First-principles data

compound, system, functional, remark, result
amorphous SiO2 with 4.1×10¹⁴ OH/cm², "reaction O-H* + O-Fe(C5H5)* → (O)2Fe* + CpH (later ligand exchange; following O-H* + FeCp2 → O-Fe(C5H5)* + CpH; the grafted Fe is bonded to one O and one OH of the surface), 1.45 nm² cell", r2SCAN+rVV10, this method missed its lab check on barriers; a spin crossing wasn't calculated; a structure isn't fully relaxed; may be largely strain; one patch of a glass that a learned potential made; the path was followed in a higher electronic state, energy barrier 1.56 eV; backward barrier from the adsorbed products 1.75 eV; overall kinetic barrier for reaction and desorption (largest cumulative climb between any state and a later one) 1.56 eV
"Si(100)-(2×1), with one Cl on each dimer atom", "etch step (*Si)2(*SiCl)CCl → the surface without it + CCl2(g) (CCl2 leaving, with its neighbour's Cl; C in place of the reacting Si atom), 1.18 nm² cell", HSE06-D3(BJ)//r2SCAN+rVV10, r2SCAN+rVV10 missed its lab check on barriers; a spin crossing wasn't calculated; for the first to leave a perfect terrace; its electronic state is in doubt; the products lie above the transition state; the saddle covers only part of the step, activation energy Ea 5.08 eV
Ru(10-10) with a terrace Cl coverage of 1.1 nm⁻², "etch step *RuOCl + *Cl → RuOCl2(g) (the Ru is an adatom, and takes Cl from the terrace), 0.92 nm² cell", rev-vdW-DF2//r2SCAN+rVV10, not checked against measurements; its electronic state is in doubt; r2SCAN+rVV10's magnetism here may be an artefact, reaction barrier 0.45 eV; backward barrier from the adsorbed product state 0.09 eV
Al(111) clean surface, "reaction Si2H6 → SiH3* + SiH3* (dissociative adsorption), 1.10 nm² cell", rev-vdW-DF2//r2SCAN+rVV10, r2SCAN+rVV10 missed its lab check on barriers; a lower path may exist, "activation energy from the adsorbed state 1.28 eV; transition state energy with respect to the isolated reactants 0.96 eV; Ea,overall (largest energy increase from any state to a later one) 1.28 eV"
InF3(01-12), "ligand transfer F* + SOCl2 → Cl* + SOFCl, which hands Cl to a top In atom (originally bonded to 6 F), 1.17 nm² cell", r2SCAN+rVV10, this method missed its lab check on barriers; the barrier may be largely the molecule's release from another site, "activation energy from the adsorbed state 0.52 eV; TS energy relative to separated reactants -0.11 eV; backward barrier from the adsorbed product state 0.52 eV; overall barrier height with desorption, max(Ej − Ei) for state j after state i 0.52 eV"
"amorphous Si2N2O terminated with 1.7 NH2, 3.4 OH and 3.4 NH groups per nm²", "etch step (*N)(*O)2Si(NH2) + HF(g) → (*N)(*O)SiF(NH2) + *OH (HF breaking the Si-O back bond), at the Si that starts bonded to O at 1.63, O at 1.64, N at 1.71 and N at 1.72 Å, whose 1.63 Å bond breaks, 1.18 nm² cell", RPBE//r2SCAN+rVV10, "r2SCAN+rVV10 missed its lab check on barriers; its edge-sharing tetrahedra may be unusually reactive; one patch of a glass that a learned potential made; one site of one small amorphous model; the surface is metastable, as it has a lower form", activation energy from the adsorbed state 1.24 eV; barrier height relative to the separated reactants 0.63 eV; reverse barrier 0.49 eV
Ge(001)-2x1:Cl, "reaction P(SiH3)3(g) + Cl* → P(SiH3)2* + SiH3Cl(g) (exchange with a surface group; the two bonds swap partners) at a surface Sn atom next to Ge, 2.56 nm² cell", rev-vdW-DF2//r2SCAN+rVV10, not checked against measurements, activation energy from the adsorbed state 0.75 eV; transition state energy with respect to the isolated reactants 0.20 eV; backward barrier from the adsorbed products 0.67 eV; overall kinetic barrier for reaction and desorption (largest cumulative climb between any state and a later one) 0.75 eV
hydroxylated rutile SnO2(110) with 4.7 terminal OH and 4.7 μ-OH per nm², "reaction O-H* + TiCl4 → O-TiCl3* + HCl (first ligand exchange), 1.29 nm² cell", RPBE//r2SCAN+rVV10, r2SCAN+rVV10 missed its lab check on barriers; sensitive to the slab's thickness; the saddle may be that of another motion, barrier height with respect to an intermediate 0.60 eV; transition state energy with respect to the isolated reactants 0.80 eV; reverse barrier relative to an intermediate state 0.53 eV
amorphous Ta2O5 with 4.7×10¹⁴ OH/cm², "reaction O-H* + O-TiCl3* → (O)2TiCl2* + HCl (later ligand exchange; following O-H* + TiCl4 → O-TiCl3* + HCl; the grafted Ti is bonded to two O and one OH of the surface), 1.27 nm² cell", r2SCAN+rVV10, this method missed its lab check on barriers; may be largely strain; one patch of a glass that a learned potential made, energy barrier 0.79 eV; backward barrier from the adsorbed products 0.39 eV
"chlorinated rutile TiO2(110), with 2.6 terminal Cl and 2.6 bridging Cl per nm²", "etch step *TiCl2 + *O + HF(g) + HF(g) → *TiCl2-F + *O-H + HF(g), where F is shared with Ti (HF splitting its H-F bond over TiCl2 and O, with a second HF as the proton's relay), at a site where one Ti atom starts bonded to O at 1.83, O at 1.84, O at 1.96, O at 2.01, Cl at 2.47, Cl at 2.50 Å, 1.15 nm² cell", rev-vdW-DF2//r2SCAN+rVV10, not checked against measurements; a barrierless path may exist; a higher saddle may lie on the way; includes the strain of a crowded layer; sensitive to the slab's thickness; the barrier may be largely the molecule's release from another site; the saddle covers only a later part of the step, activation energy from the adsorbed state 1.48 eV; TS energy relative to separated reactants -0.11 eV
bare GaAs(111)B-(2×2), "reaction Sb(CH3)3(g) → Sb(CH3)2* + CH3* (dissociative adsorption) at two atoms of one trimer (bare As and bare As), 1.66 nm² cell", r2SCAN+rVV10, this method missed its lab check on barriers; a lower path may exist, "activation energy from the adsorbed state 2.46 eV; transition state energy with respect to the isolated reactants 1.92 eV; Ea,overall (largest energy increase from any state to a later one) 2.46 eV"
β-Si3N4(0001) functionalized with 6.0 NH2 and 6.0 NH per square nanometer, "reaction Al-N-H* + TaCl5 → Al-N-TaCl4* + HCl (next cycle's ligand exchange; following N-H* + AlMe3 → N-AlMe2* + CH4 and then N-AlMe2* + NH3 → N-AlMe(NH2)* + CH4 and then N-AlMe(NH2)* + NH3 → N-Al(NH2)2* + CH4; the grafted Al is bonded to one N and two NH2 of the surface), 1.50 nm² cell", rev-vdW-DF2//r2SCAN+rVV10, r2SCAN+rVV10 missed its lab check on barriers; a higher saddle may lie on the way; other bonds change too, "activation energy from the adsorbed state 0.98 eV; overall kinetic barrier (largest E_later − E_earlier over all pairs of states, counting desorption) 1.23 eV"
amorphous phase of La2Hf2O7, "reaction Hf-O + H2 → Hf-H + H-O of one molecule with one Hf-O bond, at the bond with the lowest transition state found", r2SCAN on r2SCAN+rVV10 geometries, "barely checked against measurements; a learned potential made the glass; probably about 0.2 eV too low, to judge by coupled cluster on molecules; the search is unsure in glasses with a metal; the molecule may have easier ways to react", activation barrier ΔE‡ referenced to the molecule's most stable precursor state at the bond 0.12 eV
GaF3(01-12) with a single GaF3 unit added, "ligand transfer F* + AlCl(CH3)2 → CH3* + AlFCl(CH3), which hands CH3 to the added Ga atom (originally bonded to 6 F), 2.01 nm² cell", rev-vdW-DF2//r2SCAN+rVV10, r2SCAN+rVV10 missed its lab check on barriers; a higher saddle may lie on the way; a lower path may exist; the barrier may be largely the molecule's release from another site, activation energy from the adsorbed state 1.63 eV; TS energy relative to separated reactants -0.39 eV; backward barrier from the adsorbed product state 1.34 eV
"hydroxylated monoclinic ZrO2(-111), with 2.3 terminal OH, 2.3 bridging OH and 2.3 H2O per nm²", "reaction O-H* + SiH(NMe2)3 → O-SiH(NMe2)2* + HNMe2 (first ligand exchange), 1.33 nm² cell", RPBE//r2SCAN+rVV10, r2SCAN+rVV10 missed its lab check on barriers, activation energy from the adsorbed state 0.96 eV; transition state energy with respect to the isolated reactants 1.58 eV; backward barrier from the adsorbed products 1.47 eV; overall kinetic barrier for reaction and desorption (largest cumulative climb between any state and a later one) 1.58 eV
amorphous SiOCN with 11% H (modelled as Si40O40N18C10H14), "reaction Si-C + HCl → Si-Cl + H-C of one molecule with one Si-C bond, at one 1.98 Å bond picked for a low transition state, with the attacked Si bonded to 3 O and 1 C, and the leaving C to 2 H and 2 Si at angles of 101°, 102° and 140° to the bond", rev-vdW-DF2 on r2SCAN+rVV10 geometries, "barely checked against measurements; the glass is a bond-switching model; probably about 0.2 eV too low, to judge by coupled cluster on molecules; a higher saddle may lie on the way", activation barrier ΔE‡ referenced to the molecule's most stable precursor state at the bond 0.86 eV
clean Ge(001) 2×1, "reaction GeH3C4H9(g) → GeH2C4H9* + H* (dissociative adsorption) at the two atoms of one dimer (bare Ge and bare Ge), 2.56 nm² cell", HSE06-D3(BJ)//r2SCAN+rVV10, r2SCAN+rVV10 missed its lab check on barriers, "activation energy from the adsorbed state 0.65 eV; transition state energy with respect to the isolated reactants -0.24 eV; reverse barrier 1.87 eV; Ea,overall (largest energy increase from any state to a later one) 0.65 eV"
unpassivated a-HfO2 surface, "reaction HfCl4 → HfCl3* + Cl* (dissociative adsorption), 1.19 nm² cell", r2SCAN+rVV10, this method missed its lab check on barriers; a higher saddle may lie on the way; a lower path may exist; one patch of a glass that a learned potential made, activation energy from the adsorbed state 1.14 eV
InN(0001) surface with spectator H adatoms away from the reaction site, "reaction InCH3(g) + NH2* → NH(InH(CH3))* (insertion in a surface bond) at a surface In atom, H on three top atoms in four, a neighbouring In bears H, 1.30 nm² cell", r2SCAN+rVV10, not checked against measurements; a higher saddle may lie on the way; the path was followed in a higher electronic state; the surface rearranged as it relaxed, activation energy from the adsorbed state 2.29 eV; transition state energy with respect to the isolated reactants -0.35 eV; reverse barrier 0.72 eV
"H-terminated diamond(111), one H per top-layer C atom", "etch step (*C)3CH + HCl(g) → (*C)3CCl + H2(g) (HCl replacing H), 0.88 nm² cell", HSE06-D3(BJ)//r2SCAN+rVV10, r2SCAN+rVV10 missed its lab check on barriers; the saddle may be that of another motion, "activation energy from the adsorbed state 3.12 eV; barrier height relative to the separated reactants 2.96 eV; backward barrier from the surface-bound products 2.34 eV; overall barrier height (greatest energy of any state above any preceding one, desorption steps included) 3.12 eV"
otherwise clean 2×2-reconstructed InP(111)A, "reaction CH3* + H* → CH4(g) (recombinative desorption) at two bonded surface atoms (In-CH3 and P-H), 1.80 nm² cell", r2SCAN+rVV10, this method missed its lab check on barriers; a higher saddle may lie on the way, energy barrier 1.70 eV; backward barrier from the adsorbed products 2.14 eV
bare α-Al2O3(0001), "reaction Zr(NEtMe)4 → Zr(NEtMe)3* + NEtMe* (dissociative adsorption), 1.37 nm² cell", HSE06-D3(BJ)//r2SCAN+rVV10, r2SCAN+rVV10 missed its lab check on barriers, activation energy from the adsorbed state 0.75 eV; ETS relative to the separated reactants -6.07 eV; reverse barrier 0.08 eV
"Si0.5Ge0.5(100)-(2×1), with one Cl on each dimer atom", "etch step Cl(g) → Cl (on its neighbour Si), with none of the surface's bonds parted (the first reaction of Cl• near the Ge-Si back bond of (*Si)2(*SiCl)GeCl), near the site: one Si atom starts bonded to Si at 2.35, Ge at 2.38, Ge at 2.40, Ge at 2.40 Å, 1.22 nm² cell", r2SCAN+rVV10, this method missed its lab check on barriers; another bond may react more easily; its electronic state is in doubt; one random arrangement of the alloy; semilocal DFT tends to lower or remove radicals' barriers; the etchant has already bound at the start; the saddle may be that of another motion, Ea from the initial state of the path 0.00 eV
"GaN (10-10) surface, otherwise clean", "reaction Cl* + H* → HCl(g) (recombinative desorption) at two top atoms that face each other across a trough (Ga-Cl and N-H), 1.32 nm² cell", HSE06-D3(BJ)//r2SCAN+rVV10, r2SCAN+rVV10 missed its lab check on barriers; no saddle was found, energy barrier 2.95 eV